Simulation summary

compound	functional	nearest-neighbour Ir_ads–Si_surf distance [Å]	shortest adsorbate-surface Ir-Ir bond length [Å]	nearest-neighbour C_ads–Si_surf distance [Å]	longest C-C bond length in the adsorbate [Å]	longest iridium-carbon bond length in the adsorbate [Å]	C-O bond length of the adsorbed species [Å]
surface-bound Ir(CH₂CHCH₂)(CO) on IrSi (011) in the b < a < c axis setting, Si-terminated	rev-vdW-DF2	2.29	2.71	1.96	1.51	2.21	1.16